First-principles data

| compound | symmetry | functional | mixing enthalpy with respect to P-4m2 CuIn3P2S2 and P-4m2 CuGa3P2S2 [meV atom⁻¹] |
|---|---|---|---|
| ordered CuIn2.5Ga0.5P2S2 | I-42m | GGA-PBEsol | 0.898 |